DFT results

Calculations on Ga5Al3N8 (space group Cm) (+1.2% biaxial strain in the (001) plane) with DFT (PBE) yield a longest N bond length in the first coordination shell of 1.993 Å and a lattice strain perpendicular to the (001) planes of -0.558 %.
With DFT (PBE), we obtain for TaNb2N3 (space group C2/m) (at 7.5 GPa) a longest N bond length in the first coordination shell of 2.271 Å and a volume strain εV of -2.281 %.
With DFT (PBE), we obtain for Sn3Ge2SiN8 (space group Pm) (+1.5% uniaxial strain along [100]) a longest N bond length in the first coordination shell of 2.056 Å and an average strain perpendicular to the loading direction of -0.390 %.
Calculations on TaNb4N5 (space group Cm) (-2% uniaxial strain along [001]) with DFT (r2SCAN) yield a longest N bond length in the first coordination shell of 2.245 Å and an average strain perpendicular to the loading direction of 0.449 %.
Calculations on Sc2In3GaN6 (space group Cm) (+1.2% biaxial strain in the (001) plane) with DFT (PBEsol) yield a longest N bond length in the first coordination shell of 2.442 Å and a lattice strain perpendicular to the (001) planes of -0.952 %.
With DFT (PBEsol), we obtain for Si3Ge3N8 (space group Pm) (-0.75% biaxial strain in the (001) plane) a longest N bond length in the first coordination shell of 1.853 Å and a lattice strain perpendicular to the (001) planes of 0.576 %.
Calculations on Ti2CN (space group Cmmm) with DFT (r2SCAN) yield a longest N bond length in the first coordination shell of 2.173 Å.
Calculations on CrW3C2N2 (space group Fmm2) (-1.2% biaxial strain in the (001) plane) with DFT (PBEsol) yield a longest N bond length in the first coordination shell of 2.193 Å and a lattice strain perpendicular to the (001) planes of 0.704 %.
With DFT (PBEsol), we obtain for HfMoN2 (space group Pnnm) (-0.5% uniaxial strain along [010]) a longest N bond length in the first coordination shell of 2.225 Å and an average strain perpendicular to the loading direction of 0.143 %.
With DFT (PBEsol), we obtain for YSc2In2N5 (space group Immm) (+2% biaxial strain in the (100) plane) a longest N bond length in the first coordination shell of 2.385 Å and a lattice strain perpendicular to the (100) planes of -0.989 %.
With DFT (PBEsol), we obtain for CsReN2F2 (space group C2/c) (+2% uniaxial strain along [100]) a longest N bond length in the first coordination shell of 1.744 Å and an average strain perpendicular to the loading direction of -0.381 %.
With DFT (PBEsol), we obtain for LaY3N4 (space group Cmmm) a longest N bond length in the first coordination shell of 2.535 Å.